Calculated properties

formula, system, theory, remark, IR band intensity per simulation cell (electric field along the surface normal) [km/mol]
amorphous SiO2 with 4.1 OH per nm², "band of the skeletal bend at N bonded to two C and Hf (mixed with the skeletal bend at Hf bonded to N and four O; one mode per cell) at the reacting site after the step O-H* + (O)2Hf(NEtMe)2* → (O)3Hf(NEtMe)* + HNEtMe (earlier: Hf(NEtMe)4 binds at O-H and loses NEtMe as HNEtMe, then the grafted group loses NEtMe as HNEtMe to another O-H), 1.5 nm² cell", r2SCAN+rVV10, "not checked against measurements; one small patch, and a learned potential made the glass; the product may have lower forms", 1.0